Calculated properties

Q: What does DFT-LDA give for the neutral H_i defect in tetragonal LiBeAs (P4/nmm) (48-atom host supercell, chemical potentials taken from the elemental phases) (remark: doubtful: it includes the strain energy of another functional's geometry)?
A: The defect formation energy is 1.3 eV.

Task: estimate the MACE-MPA-0 (machine-learned potential) result for the neutral V_O defect (site 2 of 4) in orthorhombic Hf2ZrTiO8 (Cmm2) (24-atom host supercell, chemical potentials taken from the elemental phases).
Answer: defect formation energy 5.2 eV

Q: What does SevenNet-0+D3(BJ) (machine-learned potential) give for the neutral In_Al defect (site 1 of 2) in rhombohedral In2GaAl2N5 (R3m) (30-atom host supercell, chemical potentials taken from the elemental phases)?
A: The defect formation energy is 2.7 eV.

Task: estimate the DFT-LDA result for a neutral Sn-on-Pt antisite in LiCdPtSn (F-43m) (32-atom cell, from the pure elements) (remark: doubtful: it includes the strain energy of another functional's geometry).
Answer: defect formation energy 2.0 eV

Q: What does DFT (PBE) give for the neutral Se_S defect (next to 3 Be and 1 Mg) in trigonal BeMg2S2Se (P3m1) (24-atom host supercell, chemical potentials taken from the elemental phases)?
A: The defect formation energy is 0.1 eV.

Task: estimate the r2SCAN meta-GGA result for the neutral V_Al defect (site 2 of 2) in rhombohedral ScInAl2O6 (R3) (40-atom host supercell, chemical potentials taken from the elemental phases).
Answer: defect formation energy 13.0 eV

Q: What does DFT (PBEsol) give for the neutral V_Na defect in rhombohedral Na2Li4InSb (R-3m) (32-atom host supercell, chemical potentials taken from the elemental phases) (remark: doubtful)?
A: The defect formation energy is 0.5 eV.

Q: What does r2SCAN meta-GGA give for a neutral Li interstitial in La5YO9 (Cm) (30-atom cell, from the pure elements) (remark: doubtful: it includes the strain energy of another functional's geometry)?
A: The defect formation energy is 2.1 eV.